First-principles data

Formula	System	Functional	Remark	+4/+3 trap level above the valence band edge of amorphous In$_2$O$_3$ [eV]
an O vacancy with added S near the interface of amorphous HfO2 on amorphous In2O3	0.6 Å into the amorphous In2O3 from interface 1	HISS	one site in one model; one charge is only metastable; the glass itself may hold the carrier; the passivant doesn't stay bonded at the defect; includes a wider rearrangement of the stack; the same calculation in HSE06 missed its lab check	3.50